Calculated properties

With HSE06, we obtain for a Sc–H defect pair (Sc<sub>Hf</sub>–H<sub>i</sub>) in ordered Hf<sub>0.5</sub>Zr<sub>0.5</sub>O<sub>2</sub> (#7) (polar orthorhombic phase, Hf and Zr in alternate (001) planes, charge -1, spin 1/2, about C1 symmetry, nucleus: Sc with 7 O at 2.10 to 2.32 Å and 1 H at 2.36 Å, part of the defect, 3.77 Å from the atom with the most spin) (remark: transition-metal guests' couplings missed their lab check; this charge is never the stable one) a principal ⁴⁵Sc hyperfine value (smallest in size) of -2.42 MHz, a principal ⁴⁵Sc hyperfine value (middle in size) of -3.28 MHz, a principal ⁴⁵Sc hyperfine value (largest in size) of -4.30 MHz and a core-polarization part of the isotropic ⁴⁵Sc hyperfine coupling of -0.97 MHz.
Calculations on a Be–Sc defect pair (Be<sub>Al</sub>–Sc<sub>Al</sub>) in aluminum nitride (charge 0, spin 1/2, about C1 symmetry, nucleus: Sc with 4 N at 2.04 to 2.08 Å, part of the defect, 3.78 Å from the atom with the most spin) with HSE06 (remark: transition-metal guests' couplings missed their lab check) yield a principal ⁴⁵Sc hyperfine value (smallest in size) of -0.61 MHz, a principal ⁴⁵Sc hyperfine value (middle in size) of 0.65 MHz, a principal ⁴⁵Sc hyperfine value (largest in size) of -0.67 MHz and a core-polarization part of the isotropic ⁴⁵Sc hyperfine coupling of 0.08 MHz.